Simulation summary

r2SCAN+U predicts that YCdO2Cl (P2/m) has a density of 5.28 g/cm³.
r2SCAN+rVV10 predicts that BiLuO6Ra2 (Fm-3m, no. 225) has a density of 9.72 g/cm³, an energy above competing phases of -121 meV/atom and a cohesive energy of 5.42 eV/atom.
DFT (r2SCAN) predicts that HMn4Ni4 (I4/mmm, no. 139) has a density of 7.44 g/cm³, an energy above competing phases of 23 meV/atom, a cohesive energy of 4.00 eV/atom and a states at Fermi level of 0.34 per eV per atom.
optB86b-vdW predicts that (H3O)Br·H2O (P1, no. 1) has a density of 2.03 g/cm³ and an energy above competing phases of 17 meV/atom. Experiment gives HBr(H2O)2 (solid, P21/c) a density of 2.11 g/cm³ (258 K).
DFT-PBE predicts that goethite (FeHO2) (Pnma, no. 62) has a density of 4.18 g/cm³, an energy above competing phases of 37 meV/atom and a cohesive energy of 4.51 eV/atom. Experiment gives FeHO2 (Pnma) a density of 4.37 g/cm³ (goethite, mineral specific gravity).
r2SCAN+rVV10 predicts that Nb2S4V (Pc, no. 7) has a density of 5.01 g/cm³, an energy above competing phases of 42 meV/atom and a cohesive energy of 5.74 eV/atom.
DFT-PBE gives O4Rb2W (Fddd, no. 70) a density of 4.30 g/cm³, an energy above competing phases of -154 meV/atom and a cohesive energy of 5.42 eV/atom.
r2SCAN+rVV10 gives I3N3Ti2Zr (P21/m, no. 11) a density of 5.09 g/cm³ and a cohesive energy of 5.31 eV/atom.